Computed values

| Compound | System | Functional | Remark | Activation energy with respect to the adsorbed reactant [eV] | ΔE‡ measured from the infinitely separated reactants [eV] | Reverse barrier height E_b,rev [eV] | Energetic span of the reaction path (largest rise from any state to a later one) [eV] |
|---|---|---|---|---|---|---|---|
| bare Ge(111)-(2×2) surface with adatoms | reaction SbH3(g) → SbH2* + H* (dissociative adsorption; SbH2 goes to the Ge adatom and H to the Ge rest atom) at an adatom and the nearest rest atom (bare Ge and bare Ge), 1.66 nm² slab cell | rev-vdW-DF2//r2SCAN+rVV10 | r2SCAN+rVV10 missed its lab check on barriers; a barrierless path may exist; a lower path may exist | 0.35 | 0.04 | 1.02 | 0.35 |